First-principles data

Within r²SCAN+rVV10, KAgCeCl6 in P-31c is found to have a hole mass (in the ab plane) of 24 m_e. CuRhGeS4 in Imma was studied in r²SCAN, where its hole mass (along b) equals 0.57 m_e, its hole mass (along c) equals 1.0 m_e and its hole mass (along a) equals 1.7 m_e. Within r²SCAN+rVV10, Bi3PS3 in P2_1/m is found to have a hole mass (along b) of 0.11 m_e, a hole mass (at 3° from a) of 0.22 m_e and a hole mass (at 3° from the normal to the ab plane) of 0.97 m_e. Within r²SCAN+rVV10, SrAl2Te4 in I422 is found to have a hole mass (in the ab plane) of 0.71 m_e and a hole mass (along c) of 0.42 m_e. NaNb2WO8 in P-1 was studied in r²SCAN+U, where its hole mass (at 7° from [11−1]) equals 1.0 m_e, its hole mass (at 21° from [1−11]) equals 6.9 m_e and its hole mass (at 19° from [011]) equals 12 m_e. Within r²SCAN+U, FeTiO3 (iron(II) titanate) in Cmcm is found to have a hole mass (along a) of 17 m_e and a hole mass (along c) of 18 m_e. Within r²SCAN+rVV10, C6H12Cl4Hg2N4 in Fddd is found to have a hole mass (along b) of 4.8 m_e, a hole mass (along c) of 6.6 m_e and a hole mass (along a) of 9.5 m_e. Within r²SCAN+rVV10, MgCd2Se2S in Cmc2_1 is found to have a hole mass (along a) of 1.1 m_e, a hole mass (along b) of 1.3 m_e and a hole mass (along c) of 1.8 m_e. Within r²SCAN, KUVO6 in P21/c is found to have a hole mass (at 2° from a) of 3.6 m_e, a hole mass (along b) of 4.7 m_e and a hole mass (at 2° from the normal to the ab plane) of 15 m_e. Within r²SCAN, GaSiO3 in P-31m is found to have a hole mass (in the ab plane) of 1.6 m_e and a hole mass (along c) of 0.30 m_e. Within r²SCAN, BaGa2O4 (barium gallate) in C2 is found to have a hole mass (at 4° from a) of 5.8 m_e, a hole mass (at 4° from the normal to the ab plane) of 15 m_e and a hole mass (along b) of 27 m_e. Within r²SCAN+rVV10, Sb2Te3 in C2/m is found to have a hole mass (at 38° from the normal to the ab plane) of 0.12 m_e, a hole mass (along b) of 0.13 m_e and a hole mass (at 38° from a) of 1.1 m_e. When Sb2Te3 (R-3m) is measured, the hole mass is 0.049 m_e (in the basal plane, upper valence band, cyclotron mass, B parallel to c).